Computed values

Q: What does r²SCAN + a Boltzmann size-effect model give for Ga in Cmcm ((001) top surface, current along [100], single crystal with fully diffuse surfaces) (remark: the lattice has imaginary phonons at 295 K in one or more functionals)?
A: The film resistivity ρ at t = 5 nm, T = 295 K is 19.0 μΩ-cm, the film resistivity ρ at t = 10 nm, T = 295 K is 15.9 μΩ-cm and the film resistivity ρ at t = 20 nm, T = 295 K is 14.1 μΩ-cm.

Q: What does r²SCAN-D4/SMD//B3LYP-D4 give for HF2⁻-mediated Ge–Si bond scission in the SiGe model cluster Ge(SiH3)F2-SiH3 in water (3 further explicit waters, etchant at 1 mol/L, associative path) (remark: this method missed its lab check; in ωB97M-V/SMD it lies below a neighboring minimum, so is no barrier from that side)?
A: The ΔG(TS5) vs. separated reactants (2 H transfers, 25 °C) is 111.4 kJ mol⁻¹.

Task: estimate the PBEsol ΔSCF on r²SCAN+rVV10 geometries result for a surface Zn atom (bonded to 3 O, and to O of the adsorbate; 1.6 Å below the adsorbate-free surface's top heavy atom) beside intact adsorbed acetic acid on bare a-InGaZnO4 surface (coverage 0.86 per nm²) (remark: its lab check passed, but had no case like this; one small patch, and a learned potential made the glass; at best metastable, as a reacted form is lower).
Answer: zinc 2p3/2 core-electron binding energy shift (ΔCEBE) from the same level in the substrate 0.27 eV

Q: What does ωB97M-V//r²SCAN+rVV10 give for the reaction In* + 3 HCl(g) + 2 NH3(g) → In vacancy holding 3 H + InCl3(NH3)2(g) at a top In atom (originally bonded to 5 O) on bare bixbyite In2O3(111) surface (1.78 nm² cell) (remark: not checked against measurements)?
A: The energy of the overall reaction per atom removed is -3.59 eV.